Calculated properties

- PtSnO₄ (No. 109), T = 300 K: r²SCAN c-axis phonon thermal conductivity kph 28 W/(m K)
- rhombohedral LaAlO₃ (No. 167), Hf(Al)-Sr(La) complex: HSE06 E_bind (energy cost of separating the pair) for Fermi level at the valence band maximum 0.03 eV, E_bind (energy cost of separating the pair) for Fermi level in the middle of the gap 0.23 eV, E_bind (energy cost of separating the pair) for Fermi level at the conduction band minimum 0.23 eV
- La2MgTiO6 (P21/c): GW (G₀W₀@r2SCAN) calculated direct band gap 5.23 eV, calculated Eg (with SOC) 5.21 eV, calculated smallest same-k valence-to-conduction gap with SOC 5.21 eV
- BiSb₃Te₆ (No. 8), point defect Vac(Bi): HSE06 (remark: further charges may be stable) E(0/-1) - E_VBM 0.00 eV, E_CBM - E(0/-1) 0.52 eV, E(-1/-2) - E_VBM 0.00 eV, E_CBM - E(-1/-2) 0.52 eV, E(-2/-3) - E_VBM 0.00 eV, E_CBM - E(-2/-3) 0.52 eV